formula; symmetry; system; functional; remark; result
SiO2 on (001) silicon (model 4); -; "added F atom (bonded to 1 Si at 1.57 Å; 1.9 Å into the amorphous SiO2 from the interface) at a Si dangling bond (backed by three O) with added F (charge 0; 2.6 Å into the amorphous SiO2 from the interface) in a stack"; HSE; one small model of the interface; intrinsic-atomic-orbital (IAO) charge of F (ground state) -0.54 e
step in which adsorbed CH2CHCH2 and adsorbed O react to give adsorbed CH2CHCH and adsorbed OH on Ir(100); -; -; RPBE//rev-vdW-DF2; -; activation barrier from the separately adsorbed reactants 0.98 eV
gaseous GeMe3(StBu); -; name: (tert-butanethiolato)trimethylgermane; binary-encounter-Bethe (BEB) theory on G0W0 levels//ωB97X-D3(BJ); not checked against measurements; "total electron-impact ionization cross section at 70 eV 29.6 Å²; total electron-impact ionization cross section at 100 eV 28.2 Å²; total electron-impact ionization cross section at 200 eV 21.7 Å²; total electron-impact ionization cross section at 500 eV 12.4 Å²; total electron-impact ionization cross section at 1000 eV 7.42 Å²"
ZrF4 in the amorphous phase; -; reaction Zr* + 4 F* + 4 C2H6(g) → Zr vacancy + Zr(C2H5)4(g) + 4 HF(g) at a top Zr atom (originally bonded to 6 F), lateral cell area of 1.39 nm²; RPBE//r2SCAN+rVV10; "r2SCAN+rVV10 missed its lab check on which materials etch; one site of one small amorphous model"; overall reaction energy per atom removed 11.69 eV
O diffusion along the Σ3(111)[1-10] symmetric tilt GB in bcc Mo; -; -; GGA-PBEsol; the same calculation in r2SCAN missed its lab check; segregation energy from its most stable site in bulk Mo (negative if bound) -2.56 eV
V_S–Se_S vacancy–substitution complex, coplanar, in isolated monolayer 2H-MoS2; -; -; HSE; not checked against measurements; formation energy when neutral (from solid Se and α-S) 3.21 eV
monoclinic ordered Ga0.125Al0.875N; Cm, No. 8; Pd interstitial (Pd_i), alloy with an ordered atomic arrangement; HSE; "a lower state may be missing; not converged with the cell's size; this method missed its lab check on levels"; "zero phonon line (electron capture at charge +1) 3.38 eV; relaxation energy (electron capture at charge +1) 0.72 eV; emission peak if radiative (electron capture at charge +1) 2.66 eV; emission width at 300 K (electron capture at charge +1) 0.58 eV"
surface reaction in which adsorbed Al(hfac) on Cu(111) splits into Al* and hfac*; -; hfac: hexafluoroacetylacetonate; RPBE//rev-vdW-DF2; this method puts whole depositions too far uphill; reaction energy (each species adsorbed separately) 2.89 eV
uncoated AlN(10-10) substrate; -; ordered monolayer of the sulfonic acid C12H26O3S (R-SO3H → RSO3* + H*, R = dodecyl, H* on a surface anion), 2.59 molecules/nm², 2 per cell; BEEF-vdW on rev-vdW-DF2 geometries; not checked against measurements; reaction energy per molecule (from the uncoated surface and the gas, negative if favourable) -5.44 eV
alpha-aluminium oxide; -; Y-Zn pair (Y_Al–Zn_Al), most stable geometry for each charge state; DD-r2SCAN; "the supercell may bias an open shell's anisotropy; not checked against measurements"; "lowest principal value of the elastic dipole (positive if it expands the crystal) (charge +1, Fermi level at the valence band top) 28.2 eV; middle principal value of the elastic dipole (positive if it expands the crystal) (charge +1, Fermi level at the valence band top) 33.7 eV; highest principal value of the elastic dipole (positive if it expands the crystal) (charge +1, Fermi level at the valence band top) 39.6 eV"
Si(111):H (1 H per top Si); -; etch step (*Si)GeF3 → *SiF + GeF2(g) (GeF2 leaving), periodic slab with a lateral area of 1.15 nm²; transition-state theory on HSE06-D3(BJ)//r2SCAN+rVV10 with a CCSD(T) cluster correction; r2SCAN+rVV10 missed its lab check on barriers; "log10 of the rate constant of crossing the barrier in s⁻¹ (25 °C) -9.4; log10 of the rate constant of crossing the barrier in s⁻¹ (250 °C) 0.3; log10 of the rate constant of crossing the barrier in s⁻¹ (600 °C) 5.4"
tetragonal tungsten disilicide; I4/mmm, No. 139; Cl trapped at a vacancy of Si, Cl coordination: 5 W + 5 Si, vacancy E_f included, Cl ref.: HCl with H2 evolved, Si ref.: pure element; r2SCAN+rVV10 on rescaled r2SCAN geometries; "not checked against measurements; vacancy energies converge slowly with the cell's size in this crystal"; "solution energy (without zero-point energy) 4.97 eV; solution energy (with zero-point energy from r2SCAN) 4.97 eV"